TiRuNi₃Si₃ in Amm2
functional: DFT-PBEsol
density: 7.162 g/cm³
mean distance to the nearest neighbour: 2.389 Å
lattice constant a: 3.826 Å
lattice constant b: 7.848 Å
lattice constant c: 6.320 Å
mean distance from the Si site to its 14 nearest neighbours: 2.665 Å

ZrSnS₂Te₂ in P3̄m1
functional: r2SCAN+D3(BJ)
density: 5.550 g/cm³
mean distance to the nearest neighbour: 2.745 Å
lattice constant a: 3.805 Å
lattice constant c: 12.63 Å
mean distance from the Zr site to its 6 nearest neighbours: 2.875 Å

Hf₃ScGe₄Sb₄ in Pmm2
functional: DFT-r2SCAN
density: 9.018 g/cm³
mean distance to the nearest neighbour: 2.830 Å

CaPb₂O₅ in C2/c
functional: DFT-HSE06
density: 7.147 g/cm³
mean distance to the nearest neighbour: 2.089 Å
lattice constant a: 7.153 Å
lattice constant b: 9.861 Å
lattice constant c: 7.714 Å
β of the conventional cell: 114.1 °